Computed values

Crystal  Space group  System  Functional  Magnetic moment [Bohr magnetons per atom]  lab value
L12 PtNi3  Pm-3m  constrained to the PtCu3 lattice  r2SCAN  0.74  unstrained PtNi3 (Cu3Au type (L1_2), ordered, Pm-3m): saturation moment per atom 0.38 μB (annealed, ordered; extrapolated to 0 K)